DFT results

We ran rev-vdW-DF2 on Te₂As₂S [R3̄m, No. 166] (remark: without LO-TO splitting) and found that its top optical phonon is 223 cm-1.

We ran r2SCAN+D3(BJ) on AlGaS₂ [Cm, No. 8] and found that its mean distance from the S site to its 3 nearest neighbours is 2.330 Å.